formula	symmetry	system	theory	cell volume per atom [Å³/atom]
ordered Zr<sub>0.75</sub>Ti<sub>0.25</sub>O<sub>2</sub>	I-42m, No. 121	(001) plane strained biaxially by -1%	DFT-PBE	11.2
KAs<sub>2</sub>	Fd-3m, No. 227	-	optB88-vdW	25.1